DFT results

[r²SCAN+rVV10] monoclinic TlN2H6Br in No. 15: calculated bandgap energy = 3.8 eV
[HSE06] cubic SnAuAgCa in No. 216: calculated bandgap energy = 0.0 eV